Calculated properties

formula & symmetry & theory & remark & net magnetic moment μ [μB per atom] \\
\hline
NaFeO₃ & R3̄c, #167 & DFT (r2SCAN) & - & 0.81 \\
Y₂Mn₃P₄ & Cmc2₁, #36 & r2SCAN+rVV10 & - & 0.00 \\
LiCa6Ni3O12 & R32 & DFT (r2SCAN) & the magnetic order is undecided & 0.14 \\
Ni₂TiSiO₆ & Pna2₁, #33 & r2SCAN+U & - & 0.00 \\